Within r2SCAN+D4, the (010) surface of KAsF6 (space group C2/m) (3.8 Å film) is found to have a surface energy of 0.13 J/m2.

The (101) surface of Cr3Mn4 (space group I4/mmm) (8.2 Å film) was studied in HSEsol (remark: doubtful: it includes the strain energy of another functional's geometry), where its surface energy equals 3.95 J/m2.

Within r2SCAN+SOC, the (100) surface of BaAuZn2Si (space group I4mm) (8.8 Å film) is found to have a surface energy of 0.84 J/m2.

the MgRuRhSi(1 1 0) surface (space group F-43m, #216) (slab thickness = 6.3 Å) was studied in AM05 (remark: doubtful: it includes the strain energy of another functional's geometry), where its surface energy equals 2.07 J/m2.

the Co8Al(0 0 1) surface (space group I4/mmm, #139) (slab thickness = 3.5 Å) was studied in PET-OMat-S (machine-learned potential), where its surface energy equals 2.45 J/m2.

the ordered Hg0.4Zn0.6Te(0 1 0) surface (space group Cm, #8) (slab thickness = 4.4 Å) was studied in DFT-HSE06, where its surface energy equals 0.15 J/m2.

Within PET-OMat-S (machine-learned potential), the (101) surface of Sc5RhIn4 (space group P4/mmm) (12.5 Å film) is found to have a surface energy of 1.16 J/m2.

the ZrPd7As2(1 0 0) surface (space group I4/mmm, #139) (slab thickness = 4.0 Å) was studied in vdW-DF2 (remark: doubtful: it includes the strain energy of another functional's geometry), where its surface energy equals 0.91 J/m2.